Calculated properties

## a-InGaZnO (In:Ga:Zn = 3:2:1), O atom (bonded to 2 Ga and 1 Zn; 2.99 Å from the defect) at an O vacancy with one H 2.9 Å away (charge -1; as H on metal; the missing O was bonded to 1 In, 1 Ga and 2 Zn; the metals nearest to the vacant site are Ga at 1.7 Å, In at 1.9 Å, Zn at 2.2 Å, Zn at 2.3 Å and In at 3.6 Å)
r2SCAN results
remark: not checked against measurements; a learned potential made the glass; it may ionize in a larger cell; metals trap two of the electrons, and in HSE06 such forms are almost never as stable as charge +1; without the cell's charged background, about 0.2 eV higher per unit of positive charge; with the core hole its sign may differ
O 1s BE shift (initial state only) vs. mean O BE of the defect-free film: -0.26 eV
ΔE_B(O 1s, initial state) with respect to the same site in the defect-free cell: -0.32 eV

## Ga₇AlAs₈ in F4̄3m, #216, Zr_Al defect, atomically ordered alloy, each species in equilibrium with its pure elemental phase
rev-vdW-DF2 with HSE06 band edges results
remark: not checked against measurements
energy of defect formation with the Fermi level at the gap centre: 1.10 eV
favoured charge state with the Fermi energy at the middle of the band gap: 1 e

## Ta at the Rh(111)/TiN(111) coincidence interface with Ti-terminated TiN, lowest-energy site, one solute atom per 1.00 nm², 16:13 surface unit cell match, twist angle 13.9°, TiN strain -0.4% and -0.4%
r2SCAN results
remark: an idealized interface, with no sites tried inside the TiN
r_min(Ta–Rh) measured from the solute: 2.66 Å
Bader charge of solute Ta: 1.59 e
Hirshfeld magnetic moment of the Ta solute: 0.00 Bohr magnetons
Voronoi volume of the Ta solute: 13.9 Å^3

## AlN, Hf_Al defect, charge -1, spin 1, about Cs symmetry, nucleus: Al with 4 N at 1.90 to 1.94 Å, 2.9 Å from the atom with the most spin, mean of 2 alike
HSE06 results
remark: the ground state is unsure; the isotropic part lacks core polarization
²⁷Al principal hyperfine constant A_ii (smallest in magnitude): 3.69 MHz
²⁷Al principal hyperfine constant A_ii (middle in magnitude): 3.99 MHz
largest-magnitude principal component of A(²⁷Al): 18.9 MHz